Calculated properties

tetragonal TiNbNiAu in P4mm, No. 99; r²SCAN; bulk elastic modulus: 180 GPa
tetragonal V2Ru3Ga in P4/mmm, No. 123; r²SCAN; bulk elastic modulus: 249 GPa
hexagonal Sc6FeBi2 in P-62m, No. 189; r²SCAN; bulk elastic modulus: 69 GPa
Ag3In2 in P-3m1; r²SCAN; bulk elastic modulus: 75 GPa
trigonal Mo2Se3S in P3m1, No. 156; r²SCAN+rVV10; bulk elastic modulus: 52 GPa
tetragonal Zn2Ga2Sn in I4/mmm, No. 139; r²SCAN; bulk elastic modulus: 64 GPa
Ti5GeSb2 in I4/mcm; r²SCAN; bulk elastic modulus: 130 GPa
tetragonal MgHfZrZn in P4mm, No. 99; r²SCAN; bulk elastic modulus: 81 GPa
Sc6MnIn2 in P-62m; r²SCAN; bulk elastic modulus: 66 GPa
tetragonal Sc4TaRh5 in P4/mmm, No. 123; r²SCAN; bulk elastic modulus: 149 GPa
rhombohedral PrCuO2 in R-3m, No. 166; r²SCAN; bulk elastic modulus: 114 GPa
cubic Mn2Ir6B in Fm-3m, No. 225; r²SCAN; bulk elastic modulus: 270 GPa